## Fe$_3$Y (space group R$\bar{3}$m, #166)
r2SCANh results
atomic volume: 16.2 Å^3/atom